[PBEsol] Si-for-Co substitution at the B20 CoSi(001)//O-terminated α-quartz SiO2(0001) coincidence interface, one antisite atom per 1.54 nm², 8:7 coincidence of surface cells, 0° rotation, SiO2 strained by 2.9% and 1.8% (remark: not checked against measurements; an idealized interface, with no sites tried inside the SiO2; the partner has distorted; the host has moments that may be an artifact; the interface was relaxed in a higher electronic state): segregation energy from a substitutional site in bulk CoSi (negative if bound) (most stable site) = -3.99 eV